Computed values

With rev-vdW-DF2, we obtain for an ultrathin sheet of ordered HfS0.5Se0.5Te (Cm) (thickness of 2 layers) (remark: doubtful) a work function of 4.94 eV.
Calculations on a neutral Sc monovacancy (site 3 of 3) in Sc2AlN3 (P-3m1) (calculated in a cell of 48 atoms) with r2SCAN meta-GGA (remark: doubtful: the moment doesn't fit the electron count, so bands are partly filled on this k-mesh) yield a net spin magnetic moment per cell of 2.05 μ_B and a largest on-site spin moment of 0.210 μ_B.